Simulation summary

Formula & Symmetry & System & Functional & Distance between Pt and its nearest neighbor C in the +2 charge state [Å] & Distance between Pt and its nearest neighbor C in the +1 charge state [Å] & Distance between Pt and its nearest neighbor C in the 0 charge state [Å] \\
\hline
4H-SiC & #186 & interstitial Pt atom & DD-RSH-CAM & 1.83 & 1.91 & 1.99 \\